DFT results

1. Si(111), with one H on each top Si atom, etch step (*Si)SiBr3 + HCl(g) → *SiH + SiBr3Cl(g) (HCl breaking the last Si-Si back bond), 1.15 nm² cell: r²SCAN+rVV10 (remark: its k-points omit Γ, so the gap may be too wide) vacuum-referenced energy of the slab's lowest unoccupied state after reaction and desorption of any volatile product -3.62 eV
2. Ge(100)-(2×1), with one H on each dimer atom, etch step (*Ge)2(*GeH)GeH + HF(g) + H2O(g) → (*Ge)2(*GeH)GeF + H2(g) + H2O(g) (HF replacing H, with H2O as the proton's relay), 1.28 nm² cell: r²SCAN+rVV10 (remark: its k-points omit Γ, so the gap may be too wide) vacuum-referenced energy of the slab's lowest unoccupied state after reaction and desorption of any volatile product -3.83 eV